Computed values

At the r2SCAN + Landauer transport level, Co at the Σ11 [1-10] symmetric tilt grain boundary with (113) boundary plane in fcc Rh (replacing Rh, 8.35 solute atoms per nm²) (remark: this method missed its lab check on pure metals' clean boundaries; what a magnetic solute adds depends strongly on the functional; may not be converged) shows a change in specific resistance relative to the clean grain boundary of 0.228 fΩ m², a resistance-area product of 0.422 fΩ m², an electron reflection coefficient R (mean) of 49.8 % and an area-normalised Landauer conductance, G/A of 1.181 ×10¹⁵ S/m². At the r2SCAN+rVV10 level, the reaction BH2* → BH* + H* (decomposition of an adsorbed fragment; the group's H moves to a surface Si atom that is three or more bonds from its site, and its B atom bonds to a surface Si atom that is two bonds from its site) at the two atoms of one dimer (Si-BH2 and Si-H) on clean Si(001)-(2×1) apart from the reaction site (surface supercell of 2.36 nm²) (remark: a bare dimer is flat rather than buckled in some state; the surface rearranged as it relaxed) shows a r(H-Si), bond formed, in the product geometry of 1.49 Å and a r(B-Si), bond formed, in the product geometry of 2.00 Å.